Compound & Space group & System & Theory & Remark & Result \\
\hline
CdHgZnS$_{3}$ & P3m1, no. 156 & [1$\bar{1}$00]–[11$\bar{2}$0] shear strain: +4.5% & PBEsol & - & energy difference ΔE with respect to the unstrained lattice 3.292 meV per atom; shear stress component 1.017 GPa \\
Ca2NH & P-3m1 & +3% shear strain between [11-20] and [1-100] & PBE & - & energy difference ΔE with respect to the unstrained lattice 2.027 meV per atom; shear stress component 1.308 GPa \\
CuPt-type In$_{0.5}$Ga$_{0.5}$P & - & (10$\bar{1}$0) biaxial strain, ε = -2.4% & GFN1-xTB (tight binding) & - & energy difference ΔE with respect to the unstrained lattice 11.61 meV per atom; average in-plane stress (tensile positive) -3.276 GPa \\
HfTiN & Cmmm, no. 65 & (010) biaxial strain, ε = -1% & PET-OMat-S (machine-learned potential) & - & energy difference ΔE with respect to the unstrained lattice 3.454 meV per atom; average in-plane stress (tensile positive) -4.044 GPa \\
ordered Cd$_{0.5}$Zn$_{0.5}$O & R3m, no. 160 & (11$\bar{2}$0) biaxial strain, ε = +0.5% & PBE & - & energy difference ΔE with respect to the unstrained lattice 0.315 meV per atom; average in-plane stress (tensile positive) 0.800 GPa \\
InGaNAs & P3m1, no. 156 & +3.6% strain along the [1$\bar{1}$00] axis, no transverse cell relaxation & revTPSS & doubtful: it includes the strain energy of another functional's geometry & energy difference ΔE with respect to the unstrained lattice 4.261 meV per atom \\
CaZrC$_{4}$ & P$\bar{1}$, no. 2 & under biaxial strain of +3.6% in the (001) plane, other dimensions fixed & LDA & doubtful: it includes the strain energy of another functional's geometry & energy difference ΔE with respect to the unstrained lattice 45.68 meV per atom \\
MnP$_{2}$FeO$_{6}$ & R3, no. 146 & (0001) biaxial strain, ε = -1% & MACE-MPA-0 (machine-learned potential) & doubtful: it relaxed to a cell whose proportions differ from the given one's by over 8% & energy difference ΔE with respect to the unstrained lattice 0.848 meV per atom; average in-plane stress (tensile positive) -0.657 GPa \\
NbWTi2O8 & No. 6 & +3.6% biaxial strain in the (100) plane & PET-OMat-S (machine-learned potential) & - & energy difference ΔE with respect to the unstrained lattice 20.22 meV per atom; average in-plane stress (tensile positive) 7.776 GPa \\
TaWMo6 & Pm & +1% biaxial strain in the (001) plane & PET-OMAD-S (machine-learned potential) & - & energy difference ΔE with respect to the unstrained lattice 3.362 meV per atom; average in-plane stress (tensile positive) 3.477 GPa \\
4H-GeC & P63mc & +1% biaxial strain in the (0001) plane & MACE-MPA-0 (machine-learned potential) & - & energy difference ΔE with respect to the unstrained lattice 3.368 meV per atom; average in-plane stress (tensile positive) 4.323 GPa \\
In$_{3}$PAs$_{2}$ & Pmm2, no. 25 & (001) biaxial strain, ε = -1% & r²SCAN & - & energy difference ΔE with respect to the unstrained lattice 1.467 meV per atom; average in-plane stress (tensile positive) -0.863 GPa \\
ordered GaP$_{0.4}$As$_{0.4}$Sb$_{0.2}$ & R3m, no. 160 & under biaxial strain of -2.4% in the (10$\bar{1}$0) plane, other dimensions fixed & PET-MAD-S 1.6+D3(BJ) (machine-learned potential) & - & energy difference ΔE with respect to the unstrained lattice 14.15 meV per atom; average in-plane stress (tensile positive) -4.462 GPa \\
BaSrZr2O6 & Amm2 & -1% biaxial strain in the (001) plane & MACE-MPA-0 (machine-learned potential) & - & energy difference ΔE with respect to the unstrained lattice 2.721 meV per atom; average in-plane stress (tensile positive) -2.926 GPa \\
Ti$_{3}$VC$_{2}$N$_{2}$ & R$\bar{3}$m, no. 166 & under uniaxial strain of +0.8% in the [0001] direction & GFN1-xTB (tight binding) & - & energy difference ΔE with respect to the unstrained lattice 0.697 meV per atom; longitudinal stress in uniaxial tension (+) or compression (−) 2.432 GPa \\
ordered CaCd$_{3}$Si$_{0.5}$Ge$_{0.5}$ & P4mm, no. 99 & under uniaxial strain of -1.6% in the [001] direction & MACE-MPA-0 (machine-learned potential) & - & energy difference ΔE with respect to the unstrained lattice 0.905 meV per atom; longitudinal stress in uniaxial tension (+) or compression (−) -0.728 GPa \\
α-CsSnBr$_{3}$ & - & (111) biaxial strain, ε = +2.4% & PET-MAD-S 1.6 (machine-learned potential) & - & energy difference ΔE with respect to the unstrained lattice 3.564 meV per atom; average in-plane stress (tensile positive) 0.609 GPa \\
Hf$_{4}$Ni$_{7}$Ge$_{6}$ & Im$\bar{3}$m, no. 229 & (001) biaxial strain, ε = +4.5% & SevenNet-0 (machine-learned potential) & - & energy difference ΔE with respect to the unstrained lattice 34.68 meV per atom; average in-plane stress (tensile positive) 8.106 GPa \\
delta-HfN & - & (111) biaxial strain, ε = +1.2% & PBEsol & doubtful & energy difference ΔE with respect to the unstrained lattice 4.209 meV per atom \\
Sr$_{2}$NbTiO$_{6}$ & P4/mmm, no. 123 & under uniaxial strain of +0.8% in the [001] direction & PET-MAD-S 1.6 (machine-learned potential) & - & energy difference ΔE with respect to the unstrained lattice 0.679 meV per atom; longitudinal stress in uniaxial tension (+) or compression (−) 2.183 GPa \\
Cs2LiSbI6 & No. 225 & -1.5% biaxial strain in the (001) plane & SevenNet-0 (machine-learned potential) & - & energy difference ΔE with respect to the unstrained lattice 1.350 meV per atom; average in-plane stress (tensile positive) -0.341 GPa \\
wurtzite HgTe & P6$_{3}$mc, no. 186 & under biaxial strain of +1.5% in the (11$\bar{2}$0) plane, other dimensions fixed & LDA & - & energy difference ΔE with respect to the unstrained lattice 4.660 meV per atom; average in-plane stress (tensile positive) 1.459 GPa \\
Sc$_{3}$Ga$_{5}$BAl$_{3}$N$_{12}$ & P31m, no. 157 & (10$\bar{1}$0) biaxial strain, ε = -3% & r²SCAN & - & energy difference ΔE with respect to the unstrained lattice 22.49 meV per atom; average in-plane stress (tensile positive) -10.42 GPa \\
GaAlN2 & Pm & -1.2% biaxial strain in the (010) plane & PBEsol & - & energy difference ΔE with respect to the unstrained lattice 3.965 meV per atom; average in-plane stress (tensile positive) -4.732 GPa \\
ordered Sn$_{0.375}$Si$_{0.125}$Ge$_{0.5}$ & P3m1, no. 156 & under biaxial strain of +1.5% in the (0001) plane, other dimensions fixed & GFN1-xTB (tight binding) & - & energy difference ΔE with respect to the unstrained lattice 5.453 meV per atom; average in-plane stress (tensile positive) 2.046 GPa \\
B$_{8}$N$_{7}$P & Pm, no. 6 & +1.6% strain along the [010] axis, no transverse cell relaxation & GFN1-xTB (tight binding) & - & energy difference ΔE with respect to the unstrained lattice 3.801 meV per atom; longitudinal stress in uniaxial tension (+) or compression (−) 11.28 GPa \\
wurtzite LiI & - & (0001) biaxial strain, ε = +1.2% & PET-OMat-S (machine-learned potential) & - & energy difference ΔE with respect to the unstrained lattice 0.754 meV per atom; average in-plane stress (tensile positive) 0.296 GPa \\
ordered PbS$_{0.25}$Se$_{0.375}$Te$_{0.375}$ & Pmm2, no. 25 & under uniaxial strain of +1% in the [001] direction & LDA & - & energy difference ΔE with respect to the unstrained lattice 0.677 meV per atom; longitudinal stress in uniaxial tension (+) or compression (−) 0.730 GPa \\
AgBP$_{2}$S$_{6}$ & - & sheet, ε$_{biax}$ = -0.75% in plane & MACE-MPA-0 (machine-learned potential) & - & energy difference ΔE with respect to the unstrained lattice 0.805 meV per atom; average in-plane stress σ$_{2D}$ (+ tensile, − compressive) -0.523 N/m \\
marcasite-type FeP$_{2}$ & - & (001) biaxial strain, ε = +4.5% & PBE & - & energy difference ΔE with respect to the unstrained lattice 68.62 meV per atom; average in-plane stress (tensile positive) 17.33 GPa \\
PtPd2NiSi4 & P4mm & -3.6% biaxial strain in the (001) plane & MACE-MPA-0 (machine-learned potential) & - & energy difference ΔE with respect to the unstrained lattice 30.36 meV per atom; average in-plane stress (tensile positive) -10.01 GPa \\
ordered Sn$_{0.5}$Ge$_{1.5}$SiN$_{4}$ & Pm, no. 6 & (001) biaxial strain, ε = +0.8% & PBEsol & - & energy difference ΔE with respect to the unstrained lattice 1.372 meV per atom; average in-plane stress (tensile positive) 2.265 GPa \\